Q: What does r2SCAN+rVV10 give for a free-standing (001) slab of polar orthorhombic (Pca21) HfO2 with 6 cation layers (polar axis [001], adsorbates: F⁻ (positive face) and H⁺ (negative face), 1 each per 26 Å²) (remark: not checked against measurements)?
A: The mean bond length in cation layer 1 (counted from the polarization's positive face) is 2.059 Å, the mean bond length in cation layer 2 (counted from the polarization's positive face) is 2.139 Å, the mean bond length in cation layer 3 (counted from the polarization's positive face) is 2.132 Å, the mean bond length in cation layer 4 (counted from the polarization's positive face) is 2.132 Å, the mean bond length in cation layer 5 (counted from the polarization's positive face) is 2.132 Å and the mean bond length in cation layer 6 (counted from the polarization's positive face) is 2.096 Å.

Q: What does r2SCAN+rVV10 give for a free-standing (001) slab of polar orthorhombic (Pca21) ZrO2 with 6 cation layers (polar axis c, with 1 × (O added as a peroxide) on each face per 27 Å² cell, faces named by its polarization as cut) (remark: not checked against measurements; the film left that phase as it relaxed, and what it became depends on the search)?
A: The mean bond length in cation layer 1 (counted from the polarization's positive face) is 2.118 Å, the mean bond length in cation layer 2 (counted from the polarization's positive face) is 2.133 Å, the mean bond length in cation layer 3 (counted from the polarization's positive face) is 2.136 Å, the mean bond length in cation layer 4 (counted from the polarization's positive face) is 2.136 Å, the mean bond length in cation layer 5 (counted from the polarization's positive face) is 2.134 Å and the mean bond length in cation layer 6 (counted from the polarization's positive face) is 2.120 Å.

Task: estimate the r2SCAN+rVV10 result for a free-standing (001) film of 6 cation layers cut from polar orthorhombic (Pca21) Hf0.5Zr0.5O2 (polar axis c, Hf and Zr in alternate planes, with 2 NH3 taken up on each face per 26 Å² cell, faces named by its polarization as cut) (remark: not checked against measurements; the film left that phase as it relaxed, and what it became depends on the search).
Answer: mean bond length in cation layer 1 (counted from the polarization's positive face) 2.141 Å, mean bond length in cation layer 2 (counted from the polarization's positive face) 2.118 Å, mean bond length in cation layer 3 (counted from the polarization's positive face) 2.120 Å, mean bond length in cation layer 4 (counted from the polarization's positive face) 2.119 Å, mean bond length in cation layer 5 (counted from the polarization's positive face) 2.119 Å and mean bond length in cation layer 6 (counted from the polarization's positive face) 2.137 Å